Calculated properties

Crystal  Symmetry  Functional  Remark  Net moment [μB per atom]  lab value
otavite (cadmium carbonate)  -  optB86b-vdW  -  0.00  -
Mg4 Sn2 Sr1  P4$_2$/mnm, #136  r²SCAN+rVV10  -  0.00  -
Sn4 Tc1 Zn1  I4/mcm, #140  r2SCAN meta-GGA  -  0.00  -
Cd1 O4 Rb2 Sn1  I-4, #82  r2SCAN meta-GGA  -  0.00  -
Th2In  I4/mcm  r2SCAN meta-GGA  -  0.00  -
C4 Nb1 Ti3  Cmmm, #65  r²SCAN+rVV10  -  0.00  -
mullite-type Bi$_2$Al$_4$O$_9$  -  r2SCAN meta-GGA  -  0.00  -
Dy1 K1 Se4  P4/nbm, #125  r²SCAN+rVV10  4f moments left out  0.00  -
Mg2 N3 V1  Cmc2$_1$, #36  HSE06 hybrid DFT  -  0.00  -
Ba3Cd2P4  C2/m  r²SCAN+rVV10  -  0.00  -
Al1 Ga2 Te3  C2/m, #12  r²SCAN+rVV10  -  0.00  -
Pa1 Zr1  Pmmn, #59  r2SCAN meta-GGA  -  0.00  -
Ag5 Ti2  I4/mmm, #139  r2SCAN meta-GGA  -  0.00  -
Cu2 Ge1 Hg1 Se2 Te2  C2, #5  r²SCAN+rVV10  -  0.00  -
Mn1 Pt3  I4/mmm, #139  r2SCAN meta-GGA  -  0.00  Mn1 Pt3 (Cu3Au type, Pm-3m): saturation moment per atom 1.03 μB (77 K)
B1 Cs1 Li2 S3  Pnma, #62  HSE06+D3  -  0.00  -